Simulation summary

DFT-PBEsol gives the (001) surface of Ga4SiO8 (C2/m) (15.1 Å film) a γ_surf of 1.5 J/m2.
rev-vdW-DF2 gives the (110) AlIr2Mo surface (P4/mmm) (6.0 Å film) (remark: doubtful: it includes the strain energy of another functional's geometry) a γ_surf of 3.1 J/m2.
MS-B86bl gives the (001) Nb2TaSi6 surface (C222) (19.7 Å film) (remark: doubtful: it includes the strain energy of another functional's geometry) a γ_surf of 2.4 J/m2.
r2SCAN+SOC predicts that the (110) TaTi2Ge surface (P4/mmm) (11.7 Å film) has a γ_surf of 1.9 J/m2.
PET-MAD-S 1.6 (machine-learned potential) predicts that the (100) Al5Ag4 surface (P-1) (8.1 Å film) has a γ_surf of 1.1 J/m2.
HISS gives the (101) In2Pd4Ca surface (I4/mcm) (11.6 Å film) (remark: doubtful: it includes the strain energy of another functional's geometry) a γ_surf of 1.1 J/m2.
DFT-r2SCAN gives the (110) surface of Ta2VFe (Fm-3m) (10.8 Å film) a γ_surf of 2.8 J/m2.
DFT-HSE06 predicts that the (001) W5V4 surface (C2/m) (6.5 Å film) (remark: doubtful: it includes the strain energy of another functional's geometry) has a γ_surf of 3.9 J/m2.
DFT-r2SCAN gives the (11-20) ZnNiBa2 surface (R3m) (4.3 Å film) a γ_surf of 0.4 J/m2.
DFT-HSE06 gives the (11-20) ZnCaGe surface (P63/mmc) (6.4 Å film) (remark: doubtful: it includes the strain energy of another functional's geometry) a γ_surf of 1.1 J/m2.
DFT-HSE06 gives the (100) surface of Ta3V2C5 (C2/m) (8.9 Å film) (remark: doubtful: it includes the strain energy of another functional's geometry) a γ_surf of 3.3 J/m2.
DFT-r2SCAN gives the (100) HgC4N2H4Br2 surface (C2/m) (17.9 Å film) a γ_surf of 0.1 J/m2.
SevenNet-0 (machine-learned potential) gives the (10-10) AlNiYb surface (P-62m) (17.1 Å film) a γ_surf of 0.9 J/m2.
optB88-vdW predicts that the (001) Ag2SrGeS4 surface (I222) (7.6 Å film) (remark: doubtful: it includes the strain energy of another functional's geometry) has a γ_surf of 0.5 J/m2.
SCAN gives the (100) surface of K2HOBr (P21/m) (6.3 Å film) (remark: doubtful: it includes the strain energy of another functional's geometry) a γ_surf of 0.2 J/m2.
SevenNet-l3i5 (machine-learned potential) predicts that the (10-11) surface of In2Te3 (R-3c) (9.2 Å film) (remark: doubtful: the cells may differ in a second way, such as a distortion that only some of them made, so their differences needn't come from the stated change) has a γ_surf of -0.1 J/m2.
DFT-r2SCAN gives the (11-20) Mo4NbTa2Ti surface (R-3m) (4.5 Å film) a γ_surf of 2.7 J/m2.
DFT (LDA) gives the (11-20) surface of BaCaAu2As2 (P-3m1) (11.1 Å film) (remark: doubtful: it includes the strain energy of another functional's geometry) a γ_surf of 0.9 J/m2.
vdW-DF predicts that the (010) ordered Mg0.5Hg0.5S surface (Pmc21) (21.0 Å film) (remark: doubtful: it includes the strain energy of another functional's geometry) has a γ_surf of 0.4 J/m2.
PET-OMat-S (machine-learned potential) gives the (100) RhFe2Cr surface (I4/mmm) (3.6 Å film) a γ_surf of 2.5 J/m2.
r2SCAN+SOC predicts that the (110) surface of NbRh2Al3 (P4/mmm) (10.4 Å film) has a γ_surf of 2.0 J/m2.
HISS predicts that the (101) cadmium selenide surface (P42/mnm) (11.2 Å film) (remark: doubtful: it includes the strain energy of another functional's geometry) has a γ_surf of 0.4 J/m2.
PET-OMAD-S (machine-learned potential) predicts that the (100) PdSr3Ba2 surface (Immm) (8.8 Å film) has a γ_surf of 0.4 J/m2.
DFT-HSE06 predicts that the (110) surface of Y2PtAg (P4/mmm) (5.0 Å film) (remark: doubtful: it includes the strain energy of another functional's geometry) has a γ_surf of 1.0 J/m2.